DFT results

1. Cs₂AgAuTe₂ (P6̄m2, #187): N12 formation energy from the elements -0.58 eV per atom
2. NaMgAsO₄ (I4̄, #82): TASK me* 0.63 m0
3. ZrTiP₂O (C2/m, #12): SevenNet-0 (machine-learned potential) lowest q = 0 optical phonon frequency ν_opt (minus sign if imaginary) 48.22 cm-1
4. Ti₂NiSi (P4/mmm, #123), fixed V₂NiSi cell: r2SCAN average DOS within approximately ±0.2 eV of the Fermi level 0.826 states/eV per atom, Fermi velocity averaged over the Fermi surface 3.808 10⁵ m/s, largest local magnetic moment (spin contribution) 0.000 μ_B